DFT results

crystal, theory, remark, two-dimensional carrier density n2D [10¹²/cm²], average potential barrier height [eV], smallest out-of-plane buckling of a nitride atomic layer [angstrom], depth of the 2DEG [angstrom], subband spacing [eV]
"Hf on nitride planes Al·Al·Al·Al·Al·Al·Al·Al on GaN at −1% strain, In in channel plane 2", LDA, planes in order from the GaN, 37.0, 1.49, 0.56, 3.38, 0.989
TiN/AlN/GaN heterostructure at a strain of +0% with a nine-monolayer AlN barrier and In in channel plane 6, PBEsol, planes in order from the GaN, 18.5, 1.77, 0.56, 11.6, 0.700
"+0%-strained GaN heterostructure with four AlN and then three GaN monolayers, a top layer of NbN and indium in plane 2 of the channel", LDA, planes in order from the GaN, 6.58, 1.45, 0.55, 3.56, 0.806
TiC/AlN (14 ML)/GaN at +0% strain, PBEsol, planes in order from the GaN, 19.9, 1.96, 0.56, 11.8, 0.322